First-principles data

orthorhombic ordered In0.2Ga0.2Al0.6P [Imm2]
functional: SCAN+rVV10
remark: doubtful: it includes the strain energy of another functional's geometry
ΔHf: -0.58 eV/atom

orthorhombic Co7CuAg2 [Amm2]
functional: optPBE-vdW
remark: doubtful: it includes the strain energy of another functional's geometry
ΔHf: 0.22 eV/atom

YNi2Zn [Pmma]
functional: DFT-HSE06
ΔHf: -0.39 eV/atom

monoclinic CoRuCu10 [Cm]
functional: PET-OMat-S (machine-learned potential)
ΔHf: 0.13 eV/atom

hexagonal Cr4AuGeC2 [P-6m2]
functional: DFT-HSE06
remark: doubtful: it includes the strain energy of another functional's geometry
ΔHf: 0.55 eV/atom

Li8SO3 [Pm-3m]
functional: optB88-vdW
ΔHf: -1.83 eV/atom

tetragonal ZrWCoSi2 [I-4m2]
functional: SevenNet-0 (machine-learned potential)
ΔHf: -0.56 eV/atom

tetragonal ordered Cu4Sn0.5Ge0.5 [P422]
functional: DFT-HSE06
ΔHf: 0.14 eV/atom